With r²SCAN, we obtain for interstitial O in amorphous Ga-Zn oxide (Ga:Zn = 2:1) (at a site where it rests at charge 0 as a peroxide ion, with O bonded to Ga at 1.89 Å, Zn at 2.10 Å, and O bonded to Ga at 1.95 Å, Zn at 2.16 Å, Zn at 2.22 Å) (remark: a learned potential made the glass; not checked against measurements, and a related check on crystals missed; one site in one model; includes a lasting rearrangement of the glass) a (−2/0) CTL above the VBM of 0.57 eV.

With HSE, we obtain for an O atom (bonded to 2 Si at 1.60 to 1.61 Å with an angle of 146°; 3.8 Å from the defect's centre; 5.6 Å into the amorphous SiO2 from the interface) at interstitial H (charge -1; 4.3 Å into the amorphous SiO2 from the interface) in a stack of film of SiO2 on (001) Si0.75Ge0.25 fully strained to Si (remark: one small model of the interface; the alloy is an ordered stand-in) an IAO partial charge on O in the ground state of -0.92 e.

Calculations on the aqueous cleavage of the Si-H bond of Si(OSiH3)(SiH3)(OH)-H (a cluster model of silicon with oxygen) by HF (3 further explicit waters, etchant at 1 mol/L, associative path) with ωB97M-V/SMD//B3LYP-D4 (remark: this method missed its lab check) yield a gas-phase electronic component of the free-energy barrier at 25 °C of 20.4 kJ/mol, a continuum solvation contribution to the Gibbs energy of activation at 25 °C of 0.7 kJ/mol, a ZPE contribution to ΔG‡ at 25 °C of -1.3 kJ/mol, a thermal enthalpy term in the activation free energy at 25 °C of 0.1 kJ/mol and a −TΔS‡ at 25 °C of 49.6 kJ/mol.

With HISS + one-dimensional multiphonon theory with HSE06 coupling, we obtain for a Hg_Si center in beta-Si3N4 [P63/m, no. 176] (net spin 2 μB at charge 0 and 1 μB at charge -1) (remark: near or past the s-wave limit, so it only shows fast capture; depends on where the coupling is taken; such values missed their lab check badly, and real capture can be far faster) a hole trapping cross-section at room temperature, direct multiphonon mechanism, trap charge -1 before capture of 6.3e-14 cm².